DFT results

Task: estimate the r²SCAN shifted to the HSE06 gap result for AgO8PuSc2 [C2/m].
Answer: long-wavelength index of refraction 2.42, electronic contribution to the dielectric constant 5.85, index of refraction at 589 nm 2.63, optical anisotropy Δn in the long-wavelength limit 0.473, birefringence Δn at 589 nm 0.643 and direct absorption edge (α = 1 μm⁻¹) 2.70 eV

Q: What does r²SCAN shifted to the HSE06 gap give for scheelite-type LaNaO8W2 [I-4]?
A: The long-wavelength index of refraction is 1.97, the electronic contribution to the dielectric constant is 3.90, the index of refraction at 589 nm is 2.01, the optical anisotropy Δn in the long-wavelength limit is 0.036, the birefringence Δn at 589 nm is 0.038 and the Abbe number is 37.
Experiment gives LaNaO8W2 (I41/a) a refractive index of 1.95 (single crystal, approximate, 1% Nd-doped laser crystal).

Q: What does DFT (r2SCAN) give for IrNb14Ta [Cmmm]?
A: The G is 29.3 GPa, the tensile modulus is 83.6 GPa, the Poisson ratio (ν) is 0.43, the density ρ is 9.83 g/cc, the bulk modulus is 187 GPa and the universal anisotropy factor AU is 2.9.

Q: What does DFT (r2SCAN) give for Ag4AuO4 [I4/m] (remark: metallic, and in good metals electrons carry most of the heat)?
A: The B/G ratio is 6.29, the longitudinal sound velocity is 3.53 km/s, the shear-wave speed cs is 1.28 km/s, the average sound speed v_avg is 1.45 km/s, the θ_Debye is 181 K and the minimum lattice thermal conductivity is 0.59 W/m·K.

Q: What does r²SCAN+rVV10 give for Br2CaCsI [I4/mcm]?
A: The EFG tensor eigenvalue Vzz for Br is 8.96 ×10²¹ V/m², the asymmetry parameter η of the Br EFG tensor is 0.36, the Br NQCC (absolute value) is 66.9 MHz and the highest Br NQR frequency is 34.2 MHz.

Q: What does DFT (r2SCAN) give for Al2Co3Mn [P4/mmm]?
A: The G is 124 GPa, the tensile modulus is 304 GPa, the Poisson ratio (ν) is 0.22, the density ρ is 6.87 g/cc, the bulk modulus is 184 GPa and the universal anisotropy factor AU is 0.39.

Task: estimate the hybrid DFT (HSE06) result for MnZrTe3 [P21/m].
Answer: theoretical band gap Eg 0.5 eV

Task: estimate the DFT (r2SCAN) result for Nb5Pt [Cmmm].
Answer: heat of formation -0.3 eV/atom